First-principles data

monoclinic ordered CdSnSb₀.₅As₁.₅ in C2, monoclinic by r2SCAN+SOC (remark: The undoped crystal's own electrons and holes change the coefficient by 10 μV/K or more up to 10¹⁹ per cm³ at 300 K, up to 10¹⁹ at 600 K and up to 10²⁰ at 900 K, and the second set's often at heavier doping and lower temperature too. Those values, of which some even have their sign reversed, hang on the gap, and on giving electrons and holes the same relaxation time. r2SCAN usually makes a gap too narrow. HSE06 gives these bands a gap of 0.11 eV) -> electrical conductivity per relaxation time σ/τ of the undoped material in its most conductive direction at 300 K 0.55 ×10¹⁸ per Ω m s, electrical conductivity per relaxation time σ/τ of the undoped material in its most conductive direction at 600 K 1.5 ×10¹⁸ per Ω m s, electrical conductivity per relaxation time σ/τ of the undoped material in its most conductive direction at 900 K 2.7 ×10¹⁸ per Ω m s, second-largest principal value of intrinsic σ/τ at 300 K 0.35 ×10¹⁸ per Ω m s, second-largest principal value of intrinsic σ/τ at 600 K 1.1 ×10¹⁸ per Ω m s, second-largest principal value of intrinsic σ/τ at 900 K 2.1 ×10¹⁸ per Ω m s
orthorhombic Cd₂ZnSe₃ in Imm2, orthorhombic, conduction electrons by HSE06+SOC -> (PF/τ)_max (300 K) 1.4 ×10¹⁰ W/(m K² s), (PF/τ)_max (600 K) 3.7 ×10¹⁰ W/(m K² s), (PF/τ)_max (900 K) 6.8 ×10¹⁰ W/(m K² s)
Ba2Pd(PO4)2 in C2/m, at 300 K by r²SCAN -> lattice thermal conductivity (kL) 3.7 W/m-K, lattice contribution to thermal conductivity in the isotopically pure limit 3.8 W/m-K, κL at 100 nm grain size 2.6 W/m-K, lattice thermal diffusivity 2.1 mm²/s, isochoric heat capacity per unit volume 1.78 MJ/(m³ K), heat-capacity-weighted anharmonic linewidth-to-frequency ratio in percent 2.1
orthorhombic Ca₂BN₂F in Pnma, orthorhombic, mobile holes (h⁺) by r2SCAN+SOC -> (PF/τ)_max (300 K) 4.8 ×10¹⁰ W/(m K² s), (PF/τ)_max (600 K) 11 ×10¹⁰ W/(m K² s), (PF/τ)_max (900 K) 16 ×10¹⁰ W/(m K² s)
orthorhombic bismuth chromite by r2SCAN+U and HSE06 -> ε(0) 96.1
triclinic GaSe₂ in P1, triclinic, 300 K by r2SCAN+rVV10 -> lattice thermal conductivity (kL) 4.0 W/m-K, lattice contribution to thermal conductivity in the isotopically pure limit 4.1 W/m-K, κL at 100 nm grain size 2.7 W/m-K, lattice thermal diffusivity 2.5 mm²/s, isochoric heat capacity per unit volume 1.58 MJ/(m³ K), heat-capacity-weighted anharmonic linewidth-to-frequency ratio in percent 1.2
Er3CuSiS7 in P63 by r²SCAN -> max. thickness-shear k² 23.4 %, maximum effective transverse piezoelectric stress constant of a clamped thin film 1.68 C m⁻², maximum harvesting FOM (e31,f)²/(ε_0ε_r) 15.4 GPa
mazorite (barium orthophosphate), 600 K by r²SCAN -> median mean free path of heat carriers 4.8 nm, median group velocity of heat-carrying phonons 2.4 km s⁻¹, median lifetime of heat-carrying phonons 2.4 ps